Compound & Symmetry & Functional & Result \\
\hline
TiMoRu$_{3}$Ir$_{3}$ & P4mm, no. 99 & MACE-MPA-0 (machine-learned potential) & second-order elastic constant C$_{44}$ 178.6 GPa; ν$_{VRH}$ 0.274; aggregate compressional wave velocity V$_{P}$ 5.925 km/s; shear sound speed (polycrystalline) 3.308 km/s; Debye characteristic temperature from elastic data 449.1 K \\
Ti$_{3}$Cr$_{2}$N$_{5}$ & C2/m, no. 12 & PBEsol & net magnetization 0.39 μB per atom \\